DFT results

Task: estimate the a learned potential, harmonic, on a structure that the potential relaxed and DFT didn't result for rhombohedral Y₇ZnIn₈Te₁₆ [R3̄m] (element: Zn).
Answer: lowest Γ-point optical phonon frequency from a machine-learned potential (negative if imaginary) 11 1/cm, ML-potential frequency of the top Gamma-point phonon excluding the LO shift 189 1/cm, lowest cell-doubling zone-boundary phonon frequency (MLIP, imaginary modes shown as negative) 17 1/cm, MLIP minimum phonon frequency ω_min (negative if imaginary, otherwise 0) 0 1/cm, highest phonon frequency from a machine-learned interatomic potential 191 1/cm and average phonon frequency from a machine-learning interatomic potential 90 1/cm

Q: What does a learned potential, harmonic, on a structure that the potential relaxed and DFT didn't give for monoclinic Sr₂Cu₂HfS₅ [C2/m]?
A: The lowest Γ-point optical phonon frequency from a machine-learned potential (negative if imaginary) is 40 1/cm, the ML-potential frequency of the top Gamma-point phonon excluding the LO shift is 348 1/cm, the lowest cell-doubling zone-boundary phonon frequency (MLIP, imaginary modes shown as negative) is 33 1/cm, the MLIP minimum phonon frequency ω_min (negative if imaginary, otherwise 0) is 0 1/cm, the highest phonon frequency from a machine-learned interatomic potential is 354 1/cm and the average phonon frequency from a machine-learning interatomic potential is 181 1/cm.

Q: What does a learned potential, harmonic, on a structure that the potential relaxed and DFT didn't give for monoclinic Lu₂MoO₆ [C2/c]?
A: The lowest Γ-point optical phonon frequency from a machine-learned potential (negative if imaginary) is 75 1/cm, the ML-potential frequency of the top Gamma-point phonon excluding the LO shift is 887 1/cm, the lowest cell-doubling zone-boundary phonon frequency (MLIP, imaginary modes shown as negative) is 44 1/cm, the MLIP minimum phonon frequency ω_min (negative if imaginary, otherwise 0) is 0 1/cm, the highest phonon frequency from a machine-learned interatomic potential is 904 1/cm and the average phonon frequency from a machine-learning interatomic potential is 364 1/cm.

Q: What does a learned potential, harmonic, on a structure that the potential relaxed and DFT didn't give for tetragonal BaTiN₂ [P4/nmm]?
A: The lowest Γ-point optical phonon frequency from a machine-learned potential (negative if imaginary) is 84 1/cm, the ML-potential frequency of the top Gamma-point phonon excluding the LO shift is 797 1/cm, the lowest cell-doubling zone-boundary phonon frequency (MLIP, imaginary modes shown as negative) is 47 1/cm, the MLIP minimum phonon frequency ω_min (negative if imaginary, otherwise 0) is 0 1/cm, the highest phonon frequency from a machine-learned interatomic potential is 819 1/cm and the average phonon frequency from a machine-learning interatomic potential is 333 1/cm.

Q: What does a learned potential, harmonic, on a structure that the potential relaxed and DFT didn't give for orthorhombic Sr₂SnO₄ [Pbam]?
A: The lowest Γ-point optical phonon frequency from a machine-learned potential (negative if imaginary) is 95 1/cm, the ML-potential frequency of the top Gamma-point phonon excluding the LO shift is 622 1/cm, the lowest cell-doubling zone-boundary phonon frequency (MLIP, imaginary modes shown as negative) is 55 1/cm, the MLIP minimum phonon frequency ω_min (negative if imaginary, otherwise 0) is 0 1/cm, the highest phonon frequency from a machine-learned interatomic potential is 668 1/cm and the average phonon frequency from a machine-learning interatomic potential is 304 1/cm.

Q: What does a learned potential, harmonic, on a structure that the potential relaxed and DFT didn't give for orthorhombic CaAlB₃O₇ [Cmme]?
A: The lowest Γ-point optical phonon frequency from a machine-learned potential (negative if imaginary) is 120 1/cm, the ML-potential frequency of the top Gamma-point phonon excluding the LO shift is 1262 1/cm, the lowest cell-doubling zone-boundary phonon frequency (MLIP, imaginary modes shown as negative) is 81 1/cm, the MLIP minimum phonon frequency ω_min (negative if imaginary, otherwise 0) is 0 1/cm, the highest phonon frequency from a machine-learned interatomic potential is 1436 1/cm and the average phonon frequency from a machine-learning interatomic potential is 618 1/cm.

Q: What does a learned potential, harmonic, on a structure that the potential relaxed and DFT didn't give for triclinic PdZr₇O₁₆ [P1]?
A: The lowest Γ-point optical phonon frequency from a machine-learned potential (negative if imaginary) is 117 1/cm, the ML-potential frequency of the top Gamma-point phonon excluding the LO shift is 765 1/cm, the lowest cell-doubling zone-boundary phonon frequency (MLIP, imaginary modes shown as negative) is 85 1/cm, the MLIP minimum phonon frequency ω_min (negative if imaginary, otherwise 0) is 0 1/cm, the highest phonon frequency from a machine-learned interatomic potential is 804 1/cm and the average phonon frequency from a machine-learning interatomic potential is 387 1/cm.

Q: What does a learned potential, harmonic, on a structure that the potential relaxed and DFT didn't give for monoclinic WSi₁₅C₁₆ [Cm] (element: W)?
A: The lowest Γ-point optical phonon frequency from a machine-learned potential (negative if imaginary) is 115 1/cm, the ML-potential frequency of the top Gamma-point phonon excluding the LO shift is 884 1/cm, the lowest cell-doubling zone-boundary phonon frequency (MLIP, imaginary modes shown as negative) is 92 1/cm, the MLIP minimum phonon frequency ω_min (negative if imaginary, otherwise 0) is 0 1/cm, the highest phonon frequency from a machine-learned interatomic potential is 956 1/cm and the average phonon frequency from a machine-learning interatomic potential is 583 1/cm.

Q: What does a learned potential, harmonic, on a structure that the potential relaxed and DFT didn't give for trigonal Mg₇Zn₄SnO₁₂ [P3m1]?
A: The lowest Γ-point optical phonon frequency from a machine-learned potential (negative if imaginary) is 101 1/cm, the ML-potential frequency of the top Gamma-point phonon excluding the LO shift is 612 1/cm, the lowest cell-doubling zone-boundary phonon frequency (MLIP, imaginary modes shown as negative) is 55 1/cm, the MLIP minimum phonon frequency ω_min (negative if imaginary, otherwise 0) is 0 1/cm, the highest phonon frequency from a machine-learned interatomic potential is 662 1/cm and the average phonon frequency from a machine-learning interatomic potential is 319 1/cm.

Task: estimate the a learned potential, harmonic, on a structure that the potential relaxed and DFT didn't result for A15 Nb₃In.
Answer: lowest Γ-point optical phonon frequency from a machine-learned potential (negative if imaginary) 50 1/cm, ML-potential frequency of the top Gamma-point phonon excluding the LO shift 199 1/cm, lowest cell-doubling zone-boundary phonon frequency (MLIP, imaginary modes shown as negative) -52 1/cm, MLIP minimum phonon frequency ω_min (negative if imaginary, otherwise 0) -52 1/cm and highest phonon frequency from a machine-learned interatomic potential 199 1/cm

Task: estimate the a learned potential, harmonic, on a structure that the potential relaxed and DFT didn't result for La2Si3O9 [P63/m].
Answer: lowest Γ-point optical phonon frequency from a machine-learned potential (negative if imaginary) 72 1/cm, ML-potential frequency of the top Gamma-point phonon excluding the LO shift 1093 1/cm, lowest cell-doubling zone-boundary phonon frequency (MLIP, imaginary modes shown as negative) 44 1/cm, MLIP minimum phonon frequency ω_min (negative if imaginary, otherwise 0) 0 1/cm, highest phonon frequency from a machine-learned interatomic potential 1103 1/cm and average phonon frequency from a machine-learning interatomic potential 466 1/cm

Task: estimate the a learned potential, harmonic, on a structure that the potential relaxed and DFT didn't result for rhombohedral La₂MgGeO₆ [R3̄].
Answer: lowest Γ-point optical phonon frequency from a machine-learned potential (negative if imaginary) 47 1/cm, ML-potential frequency of the top Gamma-point phonon excluding the LO shift 752 1/cm, lowest cell-doubling zone-boundary phonon frequency (MLIP, imaginary modes shown as negative) 69 1/cm, MLIP minimum phonon frequency ω_min (negative if imaginary, otherwise 0) 0 1/cm, highest phonon frequency from a machine-learned interatomic potential 754 1/cm and average phonon frequency from a machine-learning interatomic potential 354 1/cm